Computed values

Crystal & Symmetry & System & Theory & Remark & Result \\
\hline
AuAg$_{2}$ & P-3m1 & (0001) surface plane, film 7.2 angstroms in thickness & GGA-PBEsol & - & E$_{vac}$ − E$_{F}$ 4.76 eV \\
Lu2InAl2As & Amm2 & (010) surface, 6.3 Å film & GGA-PBE & - & avg. NN distance r$_{NN}$ 2.832 Å; distance between the top and bottom atomic planes of the slab 6.353 Å; shortest interatomic contact 2.703 Å \\
RuRh5 & C2/m & (100) surface, 11.3 Å film & GGA-PBEsol & - & surface energy σ 2.72 J/m2 \\
NaLiCr$_{2}$F$_{8}$ & Immm & cobalt substituting for chromium, substituted fraction x = 1/6 & r2SCAN meta-GGA & doubtful: the moment doesn't fit the electron count, so bands are partly filled on this k-mesh & total magnetic moment per cell 18.38 Bohr magnetons; maximum spin magnetic moment on a single atom 2.918 Bohr magnetons \\
Hf$_{2}$S & P6$_{3}$/mmc & (10-10) surface plane, film 8.8 angstroms in thickness & GGA-PBE & - & E$_{vac}$ − E$_{F}$ 3.91 eV \\
NaCdSb & Pnma & In substituting for Cd, 1 in 8 & r2SCAN meta-GGA & - & unit-cell edge length a 7.899 Å; b-axis lattice constant 4.738 Å; unit cell dimension c 8.696 Å; mean dopant–neighbour distance over the 4 closest atoms 2.944 Å; relative change in volume per atom 0.708 % \\
TiTaRuCo & P4mm & (110) surface plane, film 8.6 angstroms in thickness & GGA-PBEsol & - & magnetic moment 0.14 μ_B/atom \\
ZrGeO$_{4}$ & Cmmm & (100) surface plane, film 6.5 angstroms in thickness & GGA-PBEsol & - & electron affinity χ 6.23 eV \\